Computed values

Ba2Pd3SiZn4 (#21) / PET-OMat-S (machine-learned potential) (remark: without LO-TO splitting) / highest zone-center phonon 234 cm-1
GeC (#194), [0001] axis strained uniaxially by -3.6% / LDA (remark: without LO-TO splitting) / highest zone-center phonon 894 cm-1
Ga5Al3Sb6As2 (#8) / PET-OMat-S (machine-learned potential) (remark: without LO-TO splitting) / highest zone-center phonon 325 cm-1
LaRuFeSi2 (I-4m2) / HSE06 (remark: without LO-TO splitting) / highest zone-center phonon 450 cm-1
Cu2TeBr6 (#148) / r2SCAN+D3(BJ) (remark: without LO-TO splitting) / highest zone-center phonon 204 cm-1
CsBiS2 (#160) / r2SCAN (remark: without LO-TO splitting) / highest zone-center phonon 252 cm-1
SrPtPb (P63/mmc) / MACE-MPA-0 (machine-learned potential) (remark: without LO-TO splitting) / highest zone-center phonon 130 cm-1
In2AlAs3 (#44) / PET-OMat-S+D3(BJ) (machine-learned potential) (remark: without LO-TO splitting) / highest zone-center phonon 342 cm-1
HfNbMnFe (#216) / r2SCAN (remark: without LO-TO splitting) / highest zone-center phonon 267 cm-1
ReCoIn (#107) / MACE-MPA-0 (machine-learned potential) (remark: without LO-TO splitting) / highest zone-center phonon 185 cm-1
KIBr2 (#194) / r2SCAN (remark: without LO-TO splitting) / highest zone-center phonon 205 cm-1
Hf4Ru5Zn (#123) / PBEsol (remark: without LO-TO splitting) / highest zone-center phonon 225 cm-1
BaHSeBr (P63mc) / N12 (remark: without LO-TO splitting) / highest zone-center phonon 2361 cm-1
TaNbMo2 (#47), under biaxial strain of -3% in the (010) plane, other dimensions fixed / PBEsol (remark: without LO-TO splitting) / highest zone-center phonon 286 cm-1
SrTlO6Br (#149) / LDA (remark: without LO-TO splitting) / highest zone-center phonon 649 cm-1
Al4BP5 (#119) / MACE-MPA-0 (machine-learned potential) (remark: without LO-TO splitting) / highest zone-center phonon 472 cm-1
TiCu3 (Pm-3m) / HSE06 (remark: doubtful; without LO-TO splitting) / highest zone-center phonon 233 cm-1
Al4P3As (#160), constrained to the Ga4P3As lattice / PBEsol (remark: without LO-TO splitting) / highest zone-center phonon 462 cm-1
Sr2MgCl6 (C2/m) / PET-MAD-S 1.6+D3(BJ) (machine-learned potential) (remark: without LO-TO splitting) / highest zone-center phonon 403 cm-1
InAlPSb (P3m1) / SevenNet-0 (machine-learned potential) (remark: without LO-TO splitting) / highest zone-center phonon 399 cm-1
RuIr2Si2 (#164) / HSE06 (remark: without LO-TO splitting) / highest zone-center phonon 387 cm-1
Pb3Zn2S5 (I4/mmm) / PBEsol (remark: without LO-TO splitting) / highest zone-center phonon 362 cm-1
NiPtCo6 (P4/nmm) / SevenNet-0 (machine-learned potential) (remark: without LO-TO splitting) / highest zone-center phonon 251 cm-1
ZnAt2 (#122) / PET-MAD-S 1.6 (machine-learned potential) (remark: doubtful: it relaxed to a cell whose proportions differ from the given one's by over 8%; without LO-TO splitting) / highest zone-center phonon 164 cm-1